{"compound": "KLaFe₂O₆", "space_group": "P4/mmm", "system": "neutral K vacancy, 40-atom cell", "method": "DFT-r2SCAN", "density of states within about 0.4 eV of the Fermi energy [states/eV per atom]": 0.153, "spin polarization near EF [%]": 30.81, "total spin moment per cell [Bohr magnetons]": 30.98, "max. atomic spin moment ms [Bohr magnetons]": 3.238}
{"compound": "Ge₁₃C", "space_group": "I4̄m2", "system": "neutral Ge vacancy (site 5 of 7), 28-atom cell", "method": "GFN1-xTB (tight binding)", "density of states within about 0.4 eV of the Fermi energy [states/eV per atom]": 0.262}
{"compound": "Nb₆PtAg", "space_group": "Pm3̄", "system": "Li on the Ag site, 1 in 4", "method": "DFT (LDA)", "density of states within about 0.4 eV of the Fermi energy [states/eV per atom]": 1.041}
{"compound": "ScAl₂Si₂", "space_group": "P3̄m1", "system": "Mn on the Sc site, 7.14% Mn", "method": "DFT-r2SCAN", "spin polarization near EF [%]": -3.74, "total spin moment per cell [Bohr magnetons]": 4.257, "max. atomic spin moment ms [Bohr magnetons]": 4.045}